Simulation summary

Formula, System, Theory, Remark, Polar displacement at the film center normalized to the bulk value (along the bulk polar direction) [%], Magnitude of the in-plane cation off-centering relative to the anions at the slab center [Å], Relative cation–anion displacement at the centre of the film (positive for cations shifted towards the positive surface) [Å]
polar o-phase (Pca21) HfO2 (101) film with 8 layers of metal ions and vacuum on both sides, "bulk P ∥ c, 1×2 cell, 1 × [F⁻(ads) on the +P face, substitutional F_O on the −P face] per 73 Å² cell", r2SCAN+rVV10, not checked against measurements, 83, 0.187, 0.150
polar o-phase (Pca21) Hf0.5Zr0.5O2 (101) film with 4 layers of metal ions and vacuum on both sides, "spontaneous polarization along c, Hf/Zr/Hf/Zr plane sequence, bare slab", r2SCAN+rVV10, not checked against measurements, 55, 0.198, 0.020
a free-standing (111) film of 8 cation layers cut from polar orthorhombic (Pca21) ZrO2, "polar axis c, with 4 H2O taken up on each face and 1 × (H⁺ taken off on the positive face and H⁺ added on the negative face) per 46 Å² cell", r2SCAN+rVV10, not checked against measurements, 104, 0.239, 0.181